First-principles data

According to RPBE on rescaled rev-vdW-DF2 geometries, subsurface interstitial H under the Mo(110) surface (the most weakly bound atom of an adsorbed layer of 10.7 H atoms/nm² (6 per cell), with the others left on the surface, most stable site 2.15 to 4.3 Å deep) (remark: the same calculation in rev-vdW-DF2 missed its lab check on pure metals) has an energy relative to H on the surface of 1.22 eV.